Computed values

r2SCAN-D4//ωB97X-D3(BJ) gives an intermediate of the gas-phase ligand exchange RhCp(CO)2 + AlH3 → RhH(CO)2 + AlH2Cp (singlet, with both the old and the new bonds, off the path) (remark: not checked against measurements) an enthalpy at 298 K relative to the separated reactants of -62.4 kJ/mol. ωB97M-V/SMD//B3LYP-D4 predicts that the second transition state in the aqueous cleavage of the Si-As bond of Si(OH)3-AsH2 (a cluster model of arsenic-doped silicon) by OH⁻ (3 further explicit waters, etchant at 1 mol/L, associative path; at this point: Si-As breaks) has a Si-As Wiberg bond order (bond to the leaving group) of 0.44, an intrinsic atomic orbital charge on the central Si of 1.76 e and an intrinsic atomic orbital charge on the leaving As of -0.50 e. HSE06-D3(BJ)//r2SCAN+rVV10 predicts that the reaction In(py)* + 3 F* → In vacancy + InF3(py)(g) (py = pyridine) at a top In atom (originally bonded to 3 O and 3 F) on fluorinated (111) surface of cubic bixbyite In₂O₃, 3.4 F atoms/nm² (1.78 nm² cell) (remark: not checked against measurements; a state may be metastable) has a desorption energy of the etch product of 5.26 eV. PBEsol on r2SCAN+rVV10 geometries predicts that a free-standing (100) film of 3 cation layers cut from polar orthorhombic (Pca21) ZrO2 (polar axis c, bare) (remark: not checked against measurements) has an energy of the crystal that it was cut from relative to the bulk monoclinic (P21/c) phase of 52.3 meV per cation. LAK on r2SCAN geometries gives an O atom (of a hydroxyl; neighbours Zn at 2.02 Å (which has 4 O), In at 2.10 Å (4 O), Zn at 2.34 Å (5 O); H at 1.009 Å; 1.01 Å from the defect) at interstitial H (charge -1; as a hydroxyl; nearest metals In at 2.5 Å, Zn at 2.7 Å, Zn at 2.7 Å, Zn at 2.7 Å and Zn at 2.7 Å) in amorphous In-Ga-Zn-O (In:Ga:Zn = 1:1:4) (remark: such values missed their lab check; a learned potential made the glass; metals trap two of the electrons, and in HSE06 such forms are almost never as stable as charge +1; includes a lasting rearrangement of the glass; the sign means little, as η is near 1) a quadrupole coupling C_Q of ¹⁷O of -4.68 MHz and a field-gradient asymmetry η of 0.94. harmonic transition-state theory on RPBE//rev-vdW-DF2 gives the reaction CH3CNC* + O* → CH2CNC* + OH* on Rh(111) a log10 of the forward rate constant in s⁻¹ (200 °C, per site at unit coverages) of -0.4, a log10 of the forward rate constant in s⁻¹ (300 °C, per site at unit coverages) of 1.7, a log10 of the forward rate constant in s⁻¹ (400 °C, per site at unit coverages) of 3.2 and a log10 of the backward rate constant in s⁻¹ (300 °C, per site at unit coverages) of 7.6. r2SCAN+rVV10 gives the etch step (*O)3SiH + HF(g) → (*O)3SiF + H2(g) (HF replacing H) on α-cristobalite SiO2(101) with 4.9 single silanols per nm² (1.63 nm² cell) (remark: not checked against measurements) an adsorption energy before reaction (negative if bound) of -0.69 eV, a reaction energy (from the separated reactants to the separated products) of -1.46 eV, a reaction energy (from the separated reactants to the adsorbed products, before desorption) of -1.53 eV and a desorption energy of the gaseous product of 0.07 eV. transition-state theory on optB88-vdW//r2SCAN+rVV10 (no better than guessing on published processes) gives the initial uptake of bis(ethylcyclopentadienyl)ruthenium after the inhibitor pivalic acid (100 Pa; a layer with a one-molecule gap in each cell wherever it stays) on clean TiN(100) slab versus an a-Si₃N₄ slab with mixed termination (4.3 NH₂ + 4.3 NH per nm²) (precursor at 10 Pa) (remark: r2SCAN+rVV10 missed its lab check on sticking probabilities; first steps on ideal surfaces, not a film's selectivity; one patch of a glass that a learned potential made; the slab has a lower form; this approach missed its lab check on selectivity; uptake on Si3N4 may be too high; uptake on TiN(100) may be too low) a log10 of the uptake rate on TiN(100) over that on Si3N4 (150 °C) of -43.3, a log10 of the uptake rate on TiN(100) over that on Si3N4 (250 °C) of -34.9 and a log10 of the uptake rate on TiN(100) over that on Si3N4 (350 °C) of -29.2. r2SCAN + T-matrix and Boltzmann transport predicts that Hf-site La in monoclinic HfO₂ (charge -1, no free-carrier scattering, 1e20 defects/cm³, averaged over directions) (remark: this method missed its lab check on dopants that give free carriers; the defect's scattering is probably a little low; the host's anharmonic force constants fit less well than usual) has a reduction of the lattice thermal conductivity at 300 K of 17 % and an added thermal resistivity at 300 K of 15 m K/kW. HSE06 (relaxed in HSE06) gives interstitial H in amorphous InGaZnO4 (cooled at 3 K/ps) (168-atom sample no. 3) (remark: a learned potential made the glass; the activation energy is too high, to judge by measurements) a long-range migration barrier from the deepest site (charge +1) of 1.21 eV. transition-state theory on rev-vdW-DF2//r2SCAN+rVV10 gives the reaction [C2H3O2]* + MoOF4 → F* + [C2H3O2]MoOF3* at a full inhibitor layer of acetic acid (bound by AcOH → C2H3O2* + ½ H2; 7.4 per nm²) on clean (110) surface of tungsten (1.48 nm² cell, gas at 10 Pa) (remark: not checked against measurements; a higher saddle may lie on the way; each molecule is taken to wait as the bound ion; from a constrained structure, not a true saddle; the adsorbed precursor is ionized, so this holds only at about one per cell; with estimated vibrations) a log10 of the rate constant of the reaction from the adsorbed state in s⁻¹ (400 °C) of -8.0. DFT-HSE06 gives B on Al's site next to Li on Al's site in wurtzite AlN (P63mc) (in its lowest form at each charge) (remark: not checked against measurements) a relaxation volume (charge 0) of -5.9 Å³, a slope of the formation energy with tensile biaxial strain in the (001) plane (charge 0) of 69 meV/%, a slope of the formation energy with tensile strain under uniaxial stress along [100] (charge 0, minimum over orientations) of 8 meV/% and a slope of the formation energy with tensile strain under uniaxial stress along [100] (charge 0, maximum over orientations) of 44 meV/%.